At the HSE level, HfNF (F-43m, no. 216) (-1.2% uniaxial strain parallel to [111]) shows a calculated band gap Eg of 5.39 eV. At the GGA-PBE level, Mn3CuZn4 (Im-3m, no. 229) shows a DOS near EF (about ±0.4 eV) of 0.531 states/eV per atom and a maximum local spin moment of 3.305 μB. At the PET-MAD-S 1.6 (machine-learned potential) level, Hf4AlGa (I422) shows a volume per atom of 19.9 Å³ per atom. At the MACE-MPA-0 (machine-learned potential) level, Sr2RuSnO6 (C2/m, no. 12) (-1% equibiaxial strain in (100)) shows a volume per atom of 13.1 Å³ per atom.